Compound	Case	Method	Remark	net unpaired spin on all carbon atoms combined [electrons]	net unpaired spin on all magnesium atoms combined [electrons]	net unpaired spin on all silicon atoms combined [electrons]
4H-SiC	magnesium dopant on a silicon site complexed with silicon on the carbon site, polytype: 4H, defect charge: +1, total spin: 1/2, Si site: hexagonal, C site: quasi-cubic, approx. defect point group: Cs	PBEsol on HSE06 geometries	this charge is never the stable one	0.44	0.01	0.56